1. BiGaO$_3$ (No. 36): r2SCAN meta-GGA magnetic moment 0.0 Bohr magnetons per atom
2. Ag$_2$GeTe$_3$ (No. 36), temperature: 300: r2SCAN+rVV10 phonon thermal conductivity along the c axis at 300 K from r2SCAN Boltzmann transport calculations 0.50 W/(m K)
3. Al$_{12}$RhY$_4$ (No. 229): isotropic Eliashberg theory in r2SCAN superconducting critical temperature T$_c$ from the isotropic Eliashberg equations 0.0 K
4. beta-vanadia, temperature: 900, bands: hse06, carriers: electrons, doping: 19: AMSET without the carriers' screening of phonons (r2SCAN's bands fitted to HSE06's, with spin-orbit coupling) S (AMSET, n$_e$ = 10¹⁹ cm⁻³, T = 900 K) -477 μV/K, n-type PF_max at 900 K calculated with AMSET 4.5 μW/(cm K²), AMSET power factor at 900 K and optimal electron doping along the most favourable axis 9.9 μW/(cm K²), AMSET peak σS² along the most favourable axis divided by σS² along the least favourable axis at equal n-type doping and 900 K 265.3, maximum figure of merit zT under electron doping at 900 K using an assumed lattice thermal conductivity 0.35
5. N$_5$ScZr$_4$ (No. 87): r2SCAN meta-GGA K$_0$ 255 GPa
6. Pt2Mo-type MoNi$_2$: r2SCAN meta-GGA K$_0$ 257 GPa
7. Ag$_6$O$_8$SSi (No. 141): BSE on r2SCAN linear dichroism in O K-edge XAS 0.90 Mb, redshift of the first oxygen K-edge peak from the conduction band onset by the Bethe-Salpeter equation -0.9 eV
8. Cu$_4$O$_8$Ti$_3$ (No. 155): r2SCAN+U V/N 12 Å³ per atom
9. BiSbZn (No. 92), temperature: 600, bands: hse06, carriers: electrons, doping: 19: AMSET without the carriers' screening of phonons (r2SCAN's bands fitted to HSE06's, with spin-orbit coupling) intrinsic electron–polar-phonon scattering rate at 600 K 13.7 per ps, S (AMSET, n$_e$ = 10¹⁹ cm⁻³, T = 600 K) -402 μV/K
10. AlRh3Ir8V12O48 (C2/m): r2SCAN+U V/N 12 Å³ per atom
11. TlAuS (Cmce): G0W0@r2SCAN (with r2SCAN's spin-orbit coupling added) computed direct QP gap (G₀W₀+SOC) 1.16 eV, computed E$_g$,dir − E$_g$ (G0W0+SOC) 0.42 eV
12. CdAl2Te4 (Pmm2): r2SCAN+rVV10 K$_0$ 32 GPa
13. CuOTl (No. 88), temperature: 300: r2SCAN+U lattice thermal conductivity along the most conductive direction at 300 K (BTE, r2SCAN+U) 0.41 W/(m K), directionally averaged isotopically pure lattice thermal conductivity κ$_{lat}$ at 300 K from the Boltzmann transport equation with r²SCAN+U 0.38 W/(m K), r2SCAN+U BTE 4ph share of heat-carrying phonon scattering at T = 300 K 30.8 %, phonon mean free path at 50% cumulative lattice thermal conductivity at 300 K (BTE, r2SCAN+U) 2.0 nm, lattice thermal conductivity along the a axis at 300 K from the Boltzmann transport equation with r2SCAN+U 0.37 W/(m K), lattice thermal conductivity along the b axis at 300 K (BTE, r2SCAN+U) 0.37 W/(m K)
14. AgInSnSe4 (I-4): r2SCAN+rVV10 K$_0$ 30 GPa
15. GeN$_2$Ti$_3$(10-10) surface (No. 194): r2SCAN meta-GGA specific surface energy 1.6 J m-2
16. Li2Ca8O9 (R-3m): r2SCAN meta-GGA density 3.24 g cm⁻³, energy above the convex hull of competing phases 8 meV per atom, cohesive energy of the solid 5.40 eV per atom
17. ScHfMn2Co4 (P4/mmm): r2SCAN meta-GGA site magnetic moment (max.) 3.40 μ_B, saturation magnetization 1.03 T, magnitude of the spin polarisation of the Fermi-level density of states 30 %, energy change from FM to the most stable non-FM ordering 119 meV per magnetic atom
18. (As2)(S6)2(As4O6)2 (R-3m): G0W0@r2SCAN computed direct–fundamental quasiparticle gap difference (G₀W₀, electron–hole interaction neglected) 0.00 eV
19. CuO$_5$Sc$_3$ (No. 15): r2SCAN+U density 4.36 g cm⁻³, energy above the convex hull of competing phases 99 meV per atom
20. Mg$_8$N$_{16}$Sn$_7$Ti (No. 166): HSE06 hybrid DFT computed E$_{gap}$ 2.9 eV
21. B$_3$FN$_2$O (No. 59): HSE06 hybrid DFT computed E$_{gap}$ 6.3 eV
22. BeTe$_2$Zn (No. 122): DD-r2SCANH with spin-orbit coupling E$_g$^dir − E$_g$ (DD-r2SCANH) 0.08 eV
23. Au$_6$HfSc$_2$(112) surface (No. 139): DFT (PBEsol) specific surface energy 1.4 J m-2
24. O$_9$Rb$_4$Re$_2$ (No. 1): r2SCAN0 V/N 20 Å³ per atom
25. HgTe$_6$ (No. 5), temperature: 300: derived from AMSET without the carriers' screening of phonons (r2SCAN's bands fitted to HSE06's, with spin-orbit coupling), and from the phonons' Boltzmann equation (r2SCAN+rVV10) ZT at optimal n-type doping (T = 300 K, calculated κ$_L$) 0.76
26. Au$_3$Cu$_3$Nb$_2$Se$_8$ (No. 215): HSE06 hybrid DFT computed E$_{gap}$ 2.0 eV
27. As$_3$CoFe$_2$Na$_3$ (No. 59): r2SCAN meta-GGA K$_0$ 46 GPa
28. B$_8$MnTi$_3$ (No. 191): r2SCAN meta-GGA K$_0$ 248 GPa
29. Ga$_6$Pt$_3$Sr (No. 11): r2SCAN meta-GGA maximum phonon frequency ω$_{max}$ at the Gamma point (no NAC) 254 cm-1, lowest optical phonon frequency 30 cm-1, Sr vibrational wavenumber (in phase with its own images) 108 cm-1
30. BaBeSe$_4$Si (No. 40), temperature: 300, bands: hse06, carriers: holes, doping: 19: phonons at Γ and the response to a field (r2SCAN) low-frequency dielectric constant used as input to AMSET 8.4, ħω_po 22 meV
31. CdLiMgPt (No. 216): r2SCAN+rVV10 E$_f$ -0.5 eV per atom
32. Cu3ScGa2O6 (C2/m): r2SCAN+U density 5.66 g cm⁻³, energy above the convex hull of competing phases 28 meV per atom